HISS predicts that V_O filled by one H in amorphous InGaZnO4 (cooling rate = 3 K/ps) (remark: a learned potential made the glass; not checked against measurements; leaves out sites that trap nothing; some of its traps are shallow in r2SCAN, and may ionise in a larger cell) has a site-to-site standard deviation of the +1/-1 thermodynamic transition level of 0.31 eV and a transition energy E(+1/-1), standard deviation over sites, after any downhill jump in each charge state of 0.26 eV. HSE06 (relaxed in HSE06) gives O_i in a-In-Ga-Zn-O (In:Ga:Zn = 4:1:1) (remark: a learned potential made the glass; not checked against measurements, and a related check on crystals missed) a site-to-site standard deviation of the 0/-2 thermodynamic transition level of 0.25 eV, a site-to-site standard deviation of the 0/-1 thermodynamic transition level of 0.38 eV, a site-to-site standard deviation of the -1/-2 thermodynamic transition level of 0.25 eV, an RMS deviation of E(0/-2) − E_V from its site average of 0.23 eV, an RMS deviation of E(0/-1) − E_V from its site average of 0.35 eV and an RMS deviation of E(-1/-2) − E_V from its site average of 0.24 eV. HISS predicts that N on O's site in amorphous In-Ga-Zn oxide (In:Ga:Zn = 3:1:2) (remark: a learned potential made the glass; not checked against measurements, and a related check on crystals missed) has a site-to-site standard deviation of the +1/-1 thermodynamic transition level of 0.24 eV and an RMS deviation of E(+1/-1) − E_V from its site average of 0.27 eV. DD-PBE0 gives an O vacancy with two H inside, in non-crystalline Ga2O3 (remark: a learned potential made the glass; not checked against measurements) a site-to-site standard deviation of the +2/0 thermodynamic transition level of 0.09 eV and a transition energy E(+2/0), standard deviation over sites, after any downhill jump in each charge state of 0.12 eV.